{"formula": "Mn2HfAl", "sg": "No. 225", "xc": "r²SCAN", "ΔE_f [eV atom⁻¹]": -0.20}
{"formula": "HgGaS2Cl", "sg": "Pmn21", "xc": "r²SCAN+rVV10", "ΔE_f [eV atom⁻¹]": -0.73}
{"formula": "KTlAl2As4S10", "sg": "No. 1", "xc": "r²SCAN", "ΔE_f [eV atom⁻¹]": -0.64}
{"formula": "Cs6Li6Sc47In37Te96", "sg": "No. 164", "xc": "r²SCAN+rVV10", "ΔE_f [eV atom⁻¹]": -1.06}
{"formula": "Zr3N4", "sg": "Fd-3m", "xc": "r²SCAN", "ΔE_f [eV atom⁻¹]": -1.77}
{"formula": "BiFeO2(O2)", "sg": "No. 13", "xc": "r²SCAN+U", "ΔE_f [eV atom⁻¹]": -1.15}
{"formula": "KNa2Ge3S6", "sg": "No. 2", "xc": "HSEsol", "ΔE_f [eV atom⁻¹]": -0.81}
{"formula": "Ni2Zn3Sn", "sg": "No. 227", "xc": "r²SCAN+rVV10", "ΔE_f [eV atom⁻¹]": -0.09}
{"formula": "Ca2Pt", "sg": "Pnma", "xc": "r²SCAN", "ΔE_f [eV atom⁻¹]": -0.81}
{"formula": "TlCu6Pd25S14", "sg": "No. 6", "xc": "r²SCAN", "ΔE_f [eV atom⁻¹]": -0.31}
{"formula": "AcCu3", "sg": "No. 62", "xc": "r²SCAN+rVV10", "ΔE_f [eV atom⁻¹]": -0.08}
{"formula": "Zn6Si5O16", "sg": "No. 217", "xc": "r²SCAN", "ΔE_f [eV atom⁻¹]": -2.36}
{"formula": "LiBa2AlO4", "sg": "No. 36", "xc": "r²SCAN", "ΔE_f [eV atom⁻¹]": -2.91}
{"formula": "MgPdWO6", "sg": "No. 149", "xc": "r²SCAN", "ΔE_f [eV atom⁻¹]": -1.81}
{"formula": "Li4Sc7Zr10N19", "sg": "P3m1", "xc": "r²SCAN", "ΔE_f [eV atom⁻¹]": -1.86}
{"formula": "Ti3V2W(PO4)6", "sg": "No. 146", "xc": "r²SCAN+U", "ΔE_f [eV atom⁻¹]": -2.65}
{"formula": "Ag15Pd2Ir15S32", "sg": "Pm", "xc": "r²SCANh", "ΔE_f [eV atom⁻¹]": -0.44}
{"formula": "Sm3BeAlO7", "sg": "No. 173", "xc": "r²SCAN", "ΔE_f [eV atom⁻¹]": -3.50}
{"formula": "Bi2Ni(TeO6)(SeO4)2", "sg": "No. 163", "xc": "r²SCAN+rVV10", "ΔE_f [eV atom⁻¹]": -0.97}
{"formula": "CaSnTe2", "sg": "No. 166", "xc": "r²SCAN+rVV10", "ΔE_f [eV atom⁻¹]": -1.07}
{"formula": "HfPt5Al2", "sg": "No. 139", "xc": "r²SCAN", "ΔE_f [eV atom⁻¹]": -1.11}
{"formula": "Pd3Te2", "sg": "No. 155", "xc": "r²SCAN", "ΔE_f [eV atom⁻¹]": -0.40}
{"formula": "NbO(AsO4)", "sg": "No. 9", "xc": "r²SCAN", "ΔE_f [eV atom⁻¹]": -2.11}
{"formula": "LiCaMg3N3", "sg": "R3m", "xc": "r²SCAN+rVV10", "ΔE_f [eV atom⁻¹]": -0.94}
{"formula": "Y16InSi11", "sg": "P-4", "xc": "r²SCAN", "ΔE_f [eV atom⁻¹]": -0.79}
{"formula": "CaFe16Ge7O32", "sg": "No. 8", "xc": "r²SCAN+U", "ΔE_f [eV atom⁻¹]": -1.75}
{"formula": "HgIn6Te4", "sg": "P-1", "xc": "r²SCAN+rVV10", "ΔE_f [eV atom⁻¹]": -0.23}
{"formula": "Sr12BiTa7O32", "sg": "No. 1", "xc": "HSE", "ΔE_f [eV atom⁻¹]": -2.92}
{"formula": "Cs2La4O4Te3", "sg": "No. 139", "xc": "r²SCAN", "ΔE_f [eV atom⁻¹]": -2.74}
{"formula": "Li3Ni2SbO6", "sg": "Fddd", "xc": "r²SCAN+U", "ΔE_f [eV atom⁻¹]": -1.84}
{"formula": "Mg24In2Te13Se13", "sg": "R3", "xc": "HSEsol", "ΔE_f [eV atom⁻¹]": -1.11}
{"formula": "CdTe3", "sg": "P-3m1", "xc": "r²SCAN+rVV10", "ΔE_f [eV atom⁻¹]": -0.01}